According to r2SCAN and r2SCAN+rVV10, In4Te3 [No. 58] has an electronic permittivity of 17.0, an ionic permittivity of 14.1, a refractive index of 4.12, a birefringence of 0.425, a reflectance below the gap of 0.372 and an electronic polarisability of 45.2 Å³ per formula unit.

According to r2SCAN, Rb2UO4 [No. 139] has an electronic permittivity of 3.62, an ionic permittivity of 7.63, a refractive index of 1.90, a birefringence of 0.235, a reflectance below the gap of 0.097 and an electronic polarisability of 14.8 Å³ per formula unit.

According to HSE06, Nd3TaO7 [No. 20] has an electronic permittivity of 4.08, a refractive index of 2.02, a birefringence of 0.034, a reflectance below the gap of 0.114 and an electronic polarisability of 19.5 Å³ per formula unit.

At the r2SCAN+U and HSE06 level, Ba2La2CoTe2O12 [R-3] shows an electronic permittivity of 3.95, an ionic permittivity of 12.9, a refractive index of 1.99, a birefringence of 0.077, a reflectance below the gap of 0.109 and an electronic polarisability of 31.0 Å³ per formula unit.

According to r2SCAN+U and HSE06, Na4Ni(P2O7)F2 [No. 74] (remark: has imaginary modes) has an electronic permittivity of 2.22, a refractive index of 1.49, a birefringence of 0.007, a reflectance below the gap of 0.039, an electronic polarisability of 14.1 Å³ per formula unit and a highest polar longitudinal frequency of 1218 cm-1.

At the r2SCAN+U and HSE06 level, CrSiF6 [P-1] shows an electronic permittivity of 2.06, an ionic permittivity of 2.81, a refractive index of 1.43, a birefringence of 0.017, a reflectance below the gap of 0.032 and an electronic polarisability of 5.84 Å³ per formula unit.

According to r2SCAN and HSE06, Li2CuW2O8 [P-1] has an electronic permittivity of 4.16, an ionic permittivity of 9.49, a refractive index of 2.04, a birefringence of 0.183, a reflectance below the gap of 0.117 and an electronic polarisability of 17.0 Å³ per formula unit.

At the r2SCAN level, Al2Ge2O7 [No. 15] shows an electronic permittivity of 2.96, an ionic permittivity of 4.44, a refractive index of 1.72, a birefringence of 0.022, a reflectance below the gap of 0.070 and an electronic polarisability of 11.9 Å³ per formula unit.

According to r2SCAN, LiBeN2H5F4 [No. 33] has an electronic permittivity of 2.02, an ionic permittivity of 3.37, a refractive index of 1.42, a birefringence of 0.012, a reflectance below the gap of 0.030 and an electronic polarisability of 6.59 Å³ per formula unit. Experiment gives it a refractive index of 1.3985 (single crystal, at 644 nm, least principal value).

At the r2SCAN level, Li2BeSiO4 [No. 7] shows an electronic permittivity of 2.67, an ionic permittivity of 3.46, a refractive index of 1.63, a birefringence of 0.016, a reflectance below the gap of 0.058 and an electronic polarisability of 5.99 Å³ per formula unit. Experimentally, it has a refractive index of 1.622 (liberite, at 589 nm, least principal value).

According to r2SCAN, LiNdTiO4 [P4/nmm] has an electronic permittivity of 4.51, an ionic permittivity of 17.5, a refractive index of 2.12, a birefringence of 0.072, a reflectance below the gap of 0.130 and an electronic polarisability of 10.8 Å³ per formula unit.

At the HSE06 level, Na5NbO5 [No. 15] shows an electronic permittivity of 2.72, a refractive index of 1.65, a birefringence of 0.083, a reflectance below the gap of 0.060 and an electronic polarisability of 13.3 Å³ per formula unit.